Calculated properties

At the HSE06 level, Co2NiSi3 (No. 12) shows a density of electronic states g(E) within roughly 0.2 eV on either side of the Fermi level of 0.323 states/eV per atom.
According to PBEsol, Y2ZnIn (No. 225) (ε_biax = +0.5% in the (110) plane) has a density of electronic states g(E) within roughly 0.2 eV on either side of the Fermi level of 0.737 states/eV per atom, a Fermi-surface average of vF of 3.122 10⁵ m/s, an E(ε) − E(0) of 0.509 meV atom⁻¹ and an average in-plane normal stress (+ tensile, − compressive) of 0.685 GPa.